First-principles data

At the r²SCAN+rVV10 with HSE06 band edges level, Fm-3m LiF(100) on Pmna PdP2O6(210) shows a valence band offset ΔE_v (positive if lower in PdP₂O₆) of -0.409 eV and a conduction band offset ΔE_c (positive if lower in PdP₂O₆) of 7.49 eV. According to r²SCAN+rVV10, a RuO₂(100)/SrMg(100) junction, lattice match 3 has a work per unit area to separate the interface into two free surfaces of 6.97 J/m2, a minimum interfacial distance of 1.92 Å and a CPD of 2.45 eV. According to r²SCAN+rVV10, F-43m ZnS(110) on Cmc21 Zn2PN3(100) has a work per unit area to separate the interface into two free surfaces of 0.677 J/m2, a minimum interfacial distance of 1.99 Å and an interface dipole of 1.10 eV. At the r²SCAN+rVV10 level, Fd-3m Ge(110) on I4/mmm Bi2O2Se(103) shows a work per unit area to separate the interface into two free surfaces of 1.04 J/m2, a minimum interfacial distance of 1.81 Å and an interface dipole of 0.0645 eV. At the r²SCAN+rVV10 level, an InGaN₂(100) [wurtzite (11-20)]/ZnO(11-20) junction, lattice match 2 shows a work per unit area to separate the interface into two free surfaces of 3.42 J/m2, a minimum interfacial distance of 1.93 Å and an interface dipole of 0.595 eV. According to r²SCAN+rVV10 with HSE06 band edges, Fm-3m BaO(100) on Fd-3m Ge(100) has a valence band offset ΔE_v (positive if lower in Ge) of -3.29 eV and a conduction band offset ΔE_c (positive if lower in Ge) of -0.731 eV. At the r²SCAN+rVV10 level, a MgS(100)/Ca₂Si(001) junction shows a work per unit area to separate the interface into two free surfaces of 0.775 J/m2, a minimum interfacial distance of 2.73 Å and an interface dipole of 0.403 eV. At the r²SCAN+rVV10 level, WTe₃O₁₂ (space group R-3) shows a formation enthalpy of -1.33 eV per atom. According to r²SCAN+rVV10 with HSE06 band edges, CaO(100) on a SnO₂(100) substrate has a valence band offset ΔE_v (positive if lower in SnO₂) of 2.58 eV and a conduction band offset ΔE_c (positive if lower in SnO₂) of 5.04 eV. At the r²SCAN level, the CdSe(0001)–Ti₅Ge₃ interface shows an interfacial energy γ of -0.146 J/m2. According to r²SCAN+rVV10, a LiCl(100)/K₂PtCl₆(100) junction, lattice match 2 has a work per unit area to separate the interface into two free surfaces of 0.155 J/m2, a minimum interfacial distance of 2.61 Å and an interface dipole of 0.0993 eV. According to r²SCAN+rVV10 with HSE06 band edges, PdTe₂(0001)/MgO(100) (remark: this method failed a lab check: a barrier's change between two metals on one substrate) has a Schottky barrier to the conduction band of 4.62 eV and a Schottky barrier to the valence band of 2.07 eV.